Calculated properties

1. Rb4IrO4 in #87: MACE-MPA-0 (machine-learned potential) (remark: not the ground state) incompressibility 27 GPa
2. AlVO4 (aluminum vanadate) in #63: DFT-r2SCAN incompressibility 121 GPa
3. Zr3Ti3CoSe2 in #189: HSEsol incompressibility 154 GPa
4. CrPd4 in I4/m: PET-OMat-S (machine-learned potential) (remark: not the ground state) incompressibility 131 GPa